With HSE06, we obtain for SrLaZnSbO6 (No. 2) a calculated E_gap of 4.3 eV.